Computed values

## amorphous InZnO_x (In/Zn = 1/5), O atom (bonded to 1 In and 3 Zn; 3.03 Å from the defect) at interstitial H (charge -1; as a hydroxyl; nearest metals In at 2.3 Å, Zn at 2.4 Å, Zn at 2.5 Å, Zn at 2.5 Å and Zn at 2.6 Å)
r2SCAN results
remark: such values missed their lab check; a learned potential made the glass; metals trap two of the electrons, and in HSE06 such forms are almost never as stable as charge +1
¹⁷O C_Q: -1.45 MHz
quadrupolar asymmetry parameter η$_Q$: 0.70

## bare W(110), reacted Si2H6 (split into 2 × SiH3 (on W)), coverage 0.88 per nm²
r2SCAN on r2SCAN+rVV10 geometries results
remark: other products may be lower
Φ (with adsorbate): 4.54 eV

## Cu on Au(110) in pseudomorphic registry
PBEsol results
remark: the same calculation in r2SCAN+rVV10 missed its lab check on wetting; a form with a torn or sheared substrate is lower
formation energy per atom of monolayer 1 relative to the unstrained bulk metal (negative = wetting): 0.15 eV
difference in surface energy between the 1 ML-covered and clean substrate, film atoms referenced to the bulk metal: 0.20 J m⁻²
−E$_{ads}$ per atom for the first monolayer, relative to free atoms (positive = bound): 3.93 eV
energy per atom for the first ML to go subsurface, under the outermost substrate layer: -0.01 eV

## oxygen vacancy near the a-SiO$_2$/a-InGaZnO$_4$ interface (model 2), 2.3 Å into the amorphous InGaZnO4 from interface 1, at a site bonded to 1 Ga + 1 In + 1 Zn, Fermi level at the VBM of amorphous InGaZnO4, against O2 molecules
r2SCAN results
remark: one site in one model; the defect moves or rebonds away from this site; not converged with the cell's size; an unsure charge correction; a lower structure may be missing; not checked against measurements
E$_{form}$(q = +2): -0.44 eV

## Σ5 (310)[001] symmetric tilt grain boundary in L1_2-type Al$_3$Sc doped with interstitial carbon, 0.95 solute atoms per nm²
RPBE results
remark: not checked against measurements
ΔE$_{seg}$, most stable site, referenced to the like site in bulk Al$_3$Sc (negative for binding): -0.75 eV

## iridium in Fm$\bar{3}$m, no. 225, under a constant hydrostatic tension of 2 GPa, in tension along [111], other stresses relaxed, stress and strain counted from the hydrostatic state
r2SCAN results
remark: past the first instability in r2SCAN
relative change in volume ΔV/V$_0$ under 7.5% tensile strain: 4.9 %
relative change in volume ΔV/V$_0$ under 10% tensile strain: 6.7 %
relative change in volume ΔV/V$_0$ under 12.5% tensile strain: 8.5 %
relative change in volume ΔV/V$_0$ under 15% tensile strain: 10.0 %
relative change in volume ΔV/V$_0$ under 17.5% tensile strain: 11.7 %
relative change in volume ΔV/V$_0$ under 20% tensile strain: 13.4 %

## amorphous Al$_2$O$_3$ with 7.2 F atoms/nm², surface O atom (bonded to Al, and to B of the adsorbate; 0.3 Å above the adsorbate-free surface's top heavy atom) beside reacted BCl3 (split into BCl2 (on O) and Cl (on Al)), coverage 0.90 per nm²
HSE06 ΔSCF on r2SCAN+rVV10 geometries results
remark: its lab check passed, but had no case like this; one small patch, and a learned potential made the glass; the surface is metastable, as it has a lower form; other products may be lower
O 1s core ionization energy (relative to the vacuum level of the surface with no adsorbate, calibrated using one experimental peak): 538.23 eV
O 1s binding energy shift relative to the substrate peak: 0.51 eV

## diamond-cubic Ge in Fd-3m, Mg on Ge's site, charge -2, no free-carrier scattering, 1e20 defects/cm³
HSE06 (partly with r2SCAN force constants) + T-matrix and Boltzmann transport results
remark: the same calculation in r2SCAN missed its lab check on dopants that give free carriers
κ$_L$ reduction at room temperature: 42 %
thermal resistivity increment ΔW (300 K): 11 m K/kW

## amorphous InZnO_x (In/Zn = 1/3), O atom (of a hydroxyl; neighbours Zn at 1.98 Å (which has 4 O), Zn at 2.05 Å (4 O), Zn at 2.21 Å (4 O); H at 0.969 Å; 0.97 Å from the defect) at interstitial H (charge +1; as a hydroxyl; nearest metals Zn at 2.4 Å, Zn at 2.4 Å, Zn at 2.5 Å, Zn at 2.9 Å and Zn at 2.9 Å)
r2SCAN with half a core hole results
remark: such values missed their lab check; a learned potential made the glass
change in oxygen K-edge X-ray absorption onset energy from that of the same atom without the defect: 2.38 eV
defect-induced shift of the same atom's O K-edge absorption centroid: 1.03 eV

## ferromagnetic Ni(111) with one Ni atom at a depth of 4.0 Å replaced by Ru
rev-vdW-DF2 results
remark: this method missed its lab check on pure metals
formation energy of substitutional Ru on the Ni site, referenced to solid Ru and ferromagnetic solid Ni: 0.52 eV

## densified amorphous SiO2, one H2O molecule, at one cell's bottleneck, in a ring of 10 Si and 10 O atoms, centred 1.91 Å from the nearest atom of the undisturbed glass, closest contact H to O 1.69 Å, at the transition state
r2SCAN+rVV10 results
remark: the glass is a bond-switching model
atoms-in-molecules (AIM) net molecular charge: -0.01 e
length of the molecule's longest bond: 0.970 angstrom
maximum atomic displacement of the glass: 0.48 angstrom
glass-network distortion energy ΔE$_{dist}$: 0.87 eV

## B4 zinc monoxide, S-on-O substitution next to a S-on-O substitution, charge +2, atom: O with 4 Zn at 1.86 to 2.03 Å, 3.3 Å from the defect
PBEsol ΔSCF on r2SCAN geometries results
remark: such values missed their lab check
ΔE$_B$(O 1s) relative to the perfect crystal: 0.89 eV

## clean (111) surface of copper, reaction C2H5* + H2 → C2H6 + H* at a full inhibitor layer of iodoethane (bound by EtI → C2H5* + I*; 2.7 per nm²), 1.48 nm² cell
r2SCAN+rVV10 results
remark: this method missed its lab check on layers' densities and losses
activation barrier from the adsorbed state: 0.54 eV
transition-state energy referenced to the reactants at infinite separation: 0.50 eV
max ΔE‡ from a minimum on the path: 0.84 eV
ΔE$_{rxn}$ (separated reactants → adsorbed products): -1.34 eV
reaction energy from the separated reactants to the separated products: -0.98 eV
gaseous product desorption energy: 0.36 eV

## an isolated pair of neutral Zr and Tc atoms, lowest electronic state found, head-on collision, by centre-of-mass energy
scalar-relativistic CCSD(T) results
remark: not checked against measurements; less sure, as one determinant describes the pair poorly
closest-approach distance at 1 eV: 1.619 angstrom
closest-approach distance at 3 eV: 1.574 angstrom
closest-approach distance at 10 eV: 1.475 angstrom
closest-approach distance at 3000 eV: 0.4732 angstrom

## Sc+Ta co-substituted ZrO$_2$ with the tetragonal P42/nmc structure (cation-site fractions: 12.5% Sc, 12.5% Ta), stress-free, one quasi-random Zr24Sc4Ta4O64 cell
r2SCAN+rVV10 results
remark: not checked against measurements
⟨ε$_∞$⟩: 5.09

## gas-phase dissociation GeMe2Br2 → GeMe2Br + Br
ωB97M-V//ωB97X-D3(BJ) results
remark: not checked against measurements
bond strength (BDE, 0 K): 3.56 eV

## single Sc atom on freestanding 1H-MoSe$_2$ monolayer with one Se vacancy in the top Se layer, where it lands from below
r2SCAN+rVV10 results
remark: this method missed its lab check
height above the mid-plane of the sheet: -2.94 angstrom

## a free-standing (001) film of 8 cation layers cut from non-polar orthorhombic (Pbcn) Hf0.5Zr0.5O2, indexed on a 5.0 × 5.7 × 5.2 Å cell, Hf and Zr in alternate planes, bare
HSE06 on r2SCAN+rVV10 geometries results
remark: not checked against measurements; the k-mesh can miss a band edge
ionization energy averaged over both surfaces: 7.56 eV
electron affinity referenced to the mean vacuum level of the two surfaces: 2.43 eV
theoretical energy gap (counting any surface states): 5.14 eV

## clean (111) surface of platinum, reaction Ru(chd)(CO)3 → C9H7O3Ru* + H* (by C-H scission; Ru(chd)(CO)3 = tricarbonyl(1,3-cyclohexadiene)ruthenium), 1.07 nm² cell, gas at 10 Pa
transition-state theory on optB88-vdW//r2SCAN+rVV10 results
remark: r2SCAN+rVV10 missed its lab check on sticking probabilities; its electronic state is in doubt; other bonds change too; with estimated vibrations
log10 of the back-reaction rate constant in s⁻¹ at 250 °C: 4.2

## F-substituted H:Si(100)-(2×1) (0.8 F/nm² replacing H, originally one H per dimer atom), recoil ejection of SiF from the surface, kick along the outward normal to the group SiF as a whole, which has 3 Si-Si bonds to the surface and whose Si lies 1.51 Å below the highest atom, 1.18 nm² cell at 0 K, one trajectory after a recoil of 8.685 eV
r2SCAN molecular dynamics results
largest substrate-atom displacement u$_{max}$ at the instant the emitted SiF gets clear: 1.06 angstrom

## the reaction Ta(CH3O)5(g) + 2 SiCl4(g) → TaSi2(s) + 5 CO(g) + 7/2 H2(g) + 8 HCl(g)
rev-vdW-DF2 results
remark: this method missed its lab check, putting depositions too far uphill
ΔE$_{el}$ for the reaction: 16.27 eV
Gibbs reaction energy at 200 °C, all gases at 1 bar each: 5.68 eV
Gibbs reaction energy at 300 °C, all gases at 1 bar each: 3.86 eV
Gibbs reaction energy at 400 °C, all gases at 1 bar each: 2.03 eV

## dissociative (e,2e) reaction of gas-phase GeBr$_3$I leading to neutral GeBr$_3$ and the I⁺ ion
r2SCAN-D4//ωB97X-D3(BJ) results
remark: not checked against measurements
thermodynamic threshold (T = 0 K): 12.69 eV

## O-site N in amorphous In-Zn mixed oxide ([In]:[Zn] = 1:2), at an O site originally bonded to Zn at 1.88 Å, In at 2.03 Å, In at 2.05 Å, Fermi level at the conduction band minimum, against ½N2 and ½O2
HSE06 results
remark: a learned potential made the glass; not checked against measurements, and a related check on crystals missed; a single hole may be bound too weakly; one site in one model
E$_{form}$, charge state 0: 4.58 eV

## dissociation of adsorbed Al(C$_2$H$_5$)$_3$ into adsorbed Al(C$_2$H$_5$)$_2$ and C$_2$H$_5$ on Al-terminated Al$_3$Ti(110) with 6.4 preadsorbed I atoms per nm², 1.4 nm² cell
RPBE//rev-vdW-DF2 results
remark: the barrier may be too high, as the path starts above the reactants' lowest state; the reactant is unbound in this method, so this means little
activation barrier relative to the adsorbed reactant: 3.43 eV